Simulation summary

| Formula | Symmetry | Case | Method | Remark | Result |
|---|---|---|---|---|---|
| Fr3As | P63/mmc | neutral H interstitial, 24-atom cell | HISS | doubtful | mean density of states in a window of roughly ±0.4 eV centred on E<sub>F</sub> 0.834 states/eV per atom |
| Pt2Ge | P31m | Sb substituting for Pt (10-fold site), 1 in 18 | GGA-PBEsol | - | substitution energy E<sub>sub</sub> 1.16 eV |
| MgLaPd2Ge2 | P-3m1 | - | GGA-PBEsol | - | mean density of states in a window of roughly ±0.2 eV centred on E<sub>F</sub> 0.542 states/eV per atom; shear modulus (VRH average) 42.78 GPa; polycrystalline Young's modulus (Hill) 112.6 GPa; elastic stiffness constant C<sub>11</sub> 186.6 GPa; elastic stiffness constant C<sub>12</sub> 82.74 GPa; elastic stiffness constant C<sub>13</sub> 63.90 GPa |
| (100) CuAuSrSi<sub>2</sub> surface | I-4m2 | 8.5 Å film | WC | - | work function 3.54 eV |
| (0001) Zn<sub>6</sub>AgAu<sub>8</sub> surface | R-3 | 10.6 Å film | LDA | - | computed band gap 0.00 eV |
| magnesium fluorotitanate (MgTiF<sub>6</sub>) | R-3 | bismuth substituting for magnesium (Bi<sub>Mg</sub>), 1 in 4 | MS1 | - | net spin magnetization integrated over the cell 1 Bohr magnetons; largest atomic spin magnetic moment 0.323 Bohr magnetons |
| AgRb<sub>5</sub>Sb<sub>2</sub> | R-3m | neutral missing rubidium atom (v<sub>Rb</sub>) (next to 8 Rb and 6 Sb), 32-atom cell | MS1 | - | net spin magnetization integrated over the cell 0.998 Bohr magnetons; largest atomic spin magnetic moment 0.051 Bohr magnetons |
| ordered Hf<sub>0.5</sub>Ti<sub>1.5</sub>NiSi<sub>2</sub> | Amm2 | - | r²SCAN | - | bulk elastic modulus 170 GPa |